DFT (PBEsol) gives Mo on Al's site in a stack of amorphous Al2O3 between Mo(110) electrodes with 6.2 more O per nm² (interface 1, 1.9 Å from the electrode's outermost plane, site with 5 O neighbours, 8.9×10¹³ per cm²) (remark: one site in one model; includes another atom's leaving its site) a number of electrons transferred from the defect to the electrode (Bader) of -0.23 and a charge state of the Mo atom by Bader charge partitioning of 1.21 e. r2SCAN meta-GGA gives a vacancy on an O site in a stack of amorphous ZrO<sub>2</sub> with TiN(001) electrodes on both sides (2.0 Å from the outermost electrode layer at interface 1, site with 1 Ti + 3 Zr nearest neighbours, areal density 8.6×10¹³ cm⁻²) (remark: one site in one model) a number of electrons transferred from the defect to the electrode (Bader) of 0.82 and a shortest distance between Zr atoms across the vacancy of 3.12 Å. DFT (PBEsol) gives interstitial oxygen in a monoclinic HfO<sub>2</sub>(001) stack between TiN(111) electrodes (distance to the outermost electrode plane 0.9 Å, interface 1, sheet density 6.3×10¹³ cm⁻²) (remark: one site in one model) a number of electrons transferred from the defect to the electrode (Bader) of -0.79 and a charge state of the O atom by Bader charge partitioning of -1.30 e. r2SCAN meta-GGA predicts that N on O's site in a stack of amorphous ZrO2 between Pt(111) electrodes (1.0 Å from the electrode's outer plane at interface 1, at a site bonded to 1 Pt + 3 Zr, 9.9×10¹³ per cm²) (remark: one site in one model; the defect moves or rebonds away from this site) has a number of electrons transferred from the defect to the electrode (Bader) of 0.07, a shortest bond length of the N atom, to Pt of 1.96 Å and a charge state of the N atom by Bader charge partitioning of -0.91 e. LAK gives interstitial oxygen in an m-HfO<sub>2</sub>(001) stack contacted on both sides by TaC(001) electrodes (distance to the outermost electrode plane 2.1 Å, interface 2, sheet density 7.5×10¹³ cm⁻²) (remark: one site in one model) a number of electrons transferred from the defect to the electrode (Bader) of -0.68 and a charge state of the O atom by Bader charge partitioning of -1.34 e. LAK gives N_i in a stack of amorphous SiO<sub>2</sub> between Ru(0001) electrodes at 1.1 excess O per square nanometre (distance to the outermost electrode plane 1.0 Å, interface 1, sheet density 10.5×10¹³ cm⁻²) (remark: one site in one model) a number of electrons transferred from the defect to the electrode (Bader) of -0.96 and a charge state of the N atom by Bader charge partitioning of -0.98 e. LAK gives C_O in orthorhombic Hf<sub>0.5</sub>Zr<sub>0.5</sub>O<sub>2</sub> between TiN(111) electrodes with 5.6 extra O per nm² (interface 1, 6.7 Å between the site and the outermost electrode plane, in o-phase Hf<sub>0.5</sub>Zr<sub>0.5</sub>O<sub>2</sub>, nearest neighbours 2 Hf and 1 Zr, 6.3·10¹³ cm⁻²) (remark: one site in one model) a number of electrons transferred from the defect to the electrode (Bader) of -0.81 and a charge state of the C atom by Bader charge partitioning of -1.88 e. LAK predicts that interstitial O in an W(110)-electroded amorphous HfO<sub>2</sub> stack with an areal O excess of 6.2 nm⁻² (distance to the outermost electrode plane 1.3 Å, interface 1, sheet density 8.8×10¹³ cm⁻²) (remark: one site in one model) has a number of electrons transferred from the defect to the electrode (Bader) of -1.04 and a charge state of the O atom by Bader charge partitioning of -1.19 e. r2SCAN meta-GGA gives F on O's site in a stack of amorphous Al2O3 between W(110) electrodes (1.9 Å from the electrode's outer plane at interface 1, at a site bonded to 1 Al + 3 W, 8.8×10¹³ per cm²) (remark: one site in one model; unstable Bader basins) a number of electrons transferred from the defect to the electrode (Bader) of 0.38 and a charge state of the F atom by Bader charge partitioning of -0.88 e. DFT (PBEsol) gives Al on Hf's site in a stack of amorphous HfO2 between Ti3AlC(001) electrodes (2.9 Å from the electrode's outer plane at interface 1, at a site bonded to 1 Al + 5 O, 7.2×10¹³ per cm²) (remark: one site in one model) a number of electrons transferred from the defect to the electrode (Bader) of -0.59 and a charge state of the Al atom by Bader charge partitioning of 2.52 e. DFT (PBEsol) gives single missing O atom in a stack of amorphous HfO<sub>2</sub> between two Pt(111) electrodes (2.1 Å from the outermost electrode layer at interface 2, site with 2 Hf + 1 Pt nearest neighbours, areal density 9.9×10¹³ cm⁻²) (remark: one site in one model) a number of electrons transferred from the defect to the electrode (Bader) of 0.85. HSE06 hybrid DFT gives an O vacancy in a stack of amorphous HfO2 and amorphous SiO2 between TiN(001) electrodes with 1.7 more O per nm² (2.0 Å from the electrode's outer plane at interface 2 (with the amorphous SiO<sub>2</sub>), at a site bonded to 1 Si + 1 Ti, 8.6×10¹³ per cm²) (remark: one site in one model) a number of electrons transferred from the defect to the electrode (Bader) of 0.23. r2SCAN meta-GGA predicts that O interstitial in an O-enriched TaN(001)/a-SiO<sub>2</sub>/TaN(001) stack (+4.0 O/nm²) (distance to the outermost electrode plane 2.1 Å, interface 2, sheet density 8.0×10¹³ cm⁻²) (remark: one site in one model) has a number of electrons transferred from the defect to the electrode (Bader) of -0.80, a shortest bond length of the O atom, to Ta of 1.71 Å and a charge state of the O atom by Bader charge partitioning of -0.95 e. DFT (PBEsol) gives La on Zr's site in a stack of orthorhombic Hf0.5Zr0.5O2 between W(001) electrodes with 6.0 more O per nm² (interface 1, 2.7 Å from the electrode's outermost plane, site with 7 O neighbours, 7.5×10¹³ per cm²) (remark: one site in one model) a number of electrons transferred from the defect to the electrode (Bader) of -0.59 and a charge state of the La atom by Bader charge partitioning of 2.00 e. LAK predicts that an O vacancy in a stack of amorphous HfO2 between TaN(001) electrodes (1.9 Å from the electrode's outer plane at interface 2, at a site bonded to 2 Hf + 1 Ta, 8.0×10¹³ per cm²) (remark: one site in one model; the defect moves or rebonds away from this site) has a number of electrons transferred from the defect to the electrode (Bader) of 1.06. LAK predicts that O interstitial in an O-enriched TaN(001)/a-Al<sub>2</sub>O<sub>3</sub>/TaN(001) stack (+4.8 O/nm²) (distance to the outermost electrode plane 2.0 Å, interface 2, sheet density 8.0×10¹³ cm⁻²) (remark: one site in one model; the defect moves or rebonds away from this site) has a number of electrons transferred from the defect to the electrode (Bader) of -0.81 and a charge state of the O atom by Bader charge partitioning of -1.22 e. DFT (PBEsol) gives the Ti-for-Hf substitution in a metal-insulator-metal structure of monoclinic HfO<sub>2</sub>(010) with Mo(110) contacts and 5.6 nm⁻² of excess O (interface #1, 3.2 Å from the electrode's outermost atomic layer, in the monoclinic phase of HfO<sub>2</sub>, CN = 7 (O), 9.4×10¹³/cm²) (remark: one site in one model) a number of electrons transferred from the defect to the electrode (Bader) of -0.06 and a charge state of the Ti atom by Bader charge partitioning of 2.19 e. HSE06 hybrid DFT gives single missing O atom in a stack of amorphous SiO<sub>2</sub> between two TiN(001) electrodes with 1.7 further O atoms per nm² (1.9 Å from the outermost electrode layer at interface 2, site with 1 Si + 1 Ti nearest neighbours, areal density 8.6×10¹³ cm⁻²) (remark: one site in one model) a number of electrons transferred from the defect to the electrode (Bader) of 0.16. HSE06 hybrid DFT gives single missing O atom in a stack of amorphous Al<sub>2</sub>O<sub>3</sub> between two TiN(001) electrodes with 5.2 further O atoms per nm² (2.1 Å from the outermost electrode layer at interface 2, site with 1 Al + 1 Ti nearest neighbours, areal density 8.6×10¹³ cm⁻²) (remark: one site in one model) a number of electrons transferred from the defect to the electrode (Bader) of 0.79. HSE06 hybrid DFT gives C in place of O in the a-SiO<sub>2</sub> stack between W(110) electrodes, with an added 1.8 O/nm² (1.2 Å from the outermost electrode layer at interface 1, site with 1 Si + 2 W nearest neighbours, areal density 8.8×10¹³ cm⁻²) (remark: one site in one model) a number of electrons transferred from the defect to the electrode (Bader) of -0.48 and a charge state of the C atom by Bader charge partitioning of -1.89 e.